DFT results

When BaPd₂Sn₂ (C2/m) is calculated with MACE-MPA-0 (machine-learned potential), the ΔEf is -0.72 eV per atom.
We ran PET-OMat-S (machine-learned potential) on Ta₂Cr (P4/nmm) and found that its ΔEf is 0.09 eV per atom.
When Ti₄IrZn₃ (P4/mmm) is calculated with vdW-DF-cx (remark: doubtful: it includes the strain energy of another functional's geometry), the ΔEf is -0.38 eV per atom.
We ran DFT (LDA) on AuIrSe2 (R-3m) and found that its ΔEf is 0.07 eV per atom.
When bismuth trifluoride (Cmcm) is calculated with DFT-PBEsol, the ΔEf is -2.43 eV per atom. In experiments on BiF3 (phase not stated), the formation enthalpy is -900 kJ/mol (298 K).
We ran DFT (LDA) on Mo₂CoB₂ (Immm) (remark: doubtful: it includes the strain energy of another functional's geometry) and found that its ΔEf is -0.57 eV per atom.
We ran RPA@r²SCAN on WTi (Fd-3m) and found that its ΔEf is 0.02 eV per atom.
We ran hybrid DFT (HSE06) on LaAg₅ (F4̄3m) and found that its ΔEf is -0.20 eV per atom.
When Sc₂MgO₄ (R3m) is calculated with hybrid DFT (HSE06), the ΔEf is -3.40 eV per atom.
We ran DFT (r2SCAN) on Pd₇PtIn₄ (P1̄) and found that its ΔEf is -0.55 eV per atom.
We ran DFT-PBEsol on Sn₂PbGe₃Te₆ (P1) and found that its ΔEf is -0.19 eV per atom.
We ran PET-MAD-S 1.6 (machine-learned potential) on NbTi₂Mo (Fm3̄m) and found that its ΔEf is 0.02 eV per atom.
We ran DFT-PBEsol on AuCd₂AlSe₄ (I4̄2m) and found that its ΔEf is -0.50 eV per atom.
We ran PBEsol+D3(BJ) on PbMg₄TeS₂Se₂ (Cm) (remark: doubtful: it includes the strain energy of another functional's geometry) and found that its ΔEf is -1.11 eV per atom.
When MgCdZnTe₂Se (C2) is calculated with OFR2, the ΔEf is -0.70 eV per atom.
We ran PET-OMAD-S (machine-learned potential) on Cd₃Hg₃Se₂S₄ (Cm) and found that its ΔEf is -0.39 eV per atom.
When ZrNb₃C₂N₂ (P3m1) is calculated with SevenNet-0 (machine-learned potential), the ΔEf is -0.61 eV per atom.
When ordered Hf₁.₅Zr₀.₅Sn (P4̄m2) is calculated with SCAN (remark: doubtful: it includes the strain energy of another functional's geometry), the ΔEf is -0.37 eV per atom.
We ran SG4 on Cd₂CuInSe₄ (Cm) and found that its ΔEf is -0.43 eV per atom.
We ran DFT (LDA) on In2PSb (R3m) and found that its ΔEf is -0.10 eV per atom.
We ran WC on scheelite LuNbO4 (I41/a) (remark: doubtful: it includes the strain energy of another functional's geometry) and found that its ΔEf is -3.25 eV per atom.
When Cs₂SnBr₃ClI₂ (Fmm2) is calculated with r²SCAN+D3(BJ)-ATM+SOC, the ΔEf is -1.56 eV per atom.
When sodium nitrite (Amm2) is calculated with DFT-PBEsol, the ΔEf is -0.88 eV per atom. In experiments on NaNO2 (rhombic, Imm2), the formation enthalpy is -359 kJ/mol (298 K).
When WTi₃C₄ (I4/mmm) is calculated with DFT (r2SCAN), the ΔEf is -0.85 eV per atom.
We ran DFT (LDA) on Sc₂TiNb₃Mo₃Ga₃ (Cmm2) (remark: doubtful: it includes the strain energy of another functional's geometry) and found that its ΔEf is -0.28 eV per atom.
We ran DFT (r2SCAN) on NaCd2AlSe3S (Cm) and found that its ΔEf is -1.02 eV per atom.
We ran MACE-MPA-0 (machine-learned potential) on TiAgAu (I4mm) and found that its ΔEf is -0.22 eV per atom.
We ran DFT-PBEsol on BaSr₅S₂Se₄ (C2/m) and found that its ΔEf is -2.11 eV per atom.
We ran DFT (LDA) on MgYGaO₄ (Imma) (remark: doubtful: it includes the strain energy of another functional's geometry) and found that its ΔEf is -2.99 eV per atom.
When GaB₂As₂Sb (I4̄m2) is calculated with DFT-PBEsol, the ΔEf is 0.15 eV per atom.
We ran hybrid DFT (HSE06) on SrCuSi (P4/nmm) and found that its ΔEf is -0.29 eV per atom.
When Ag₂Au₂Al (C2/m) is calculated with vdW-DF-cx (remark: doubtful: it includes the strain energy of another functional's geometry), the ΔEf is -0.18 eV per atom.